crystal & case & theory & remark & log10 of the reactive uptake coefficient at 300 °C, excluding site blocking by the layer \\
\hline
CH₃OH(ad) → CH₃O(ad) + H(ad) on EtCp/Rh(211) (EtCp precoverage 1.7 × 10¹⁴ cm⁻²) & in-plane cell area 1.78 nm² & harmonic transition-state theory on optB88-vdW//rev-vdW-DF2 & the same calculation in rev-vdW-DF2 missed its lab check on clean surfaces' barriers; any barrier to entering the layer is left out & -0.5 \\
CH₃OH* → CH₃* + OH* on Ir(211) precovered with 12.8 F atoms/nm² & in-plane cell area 1.09 nm² & harmonic transition-state theory on rev-vdW-DF2 & this method missed its lab check on clean surfaces' barriers; the barrier may be far too high, as the path may not begin at the reactant's lowest pose; any barrier to entering the layer is left out & -5.8 \\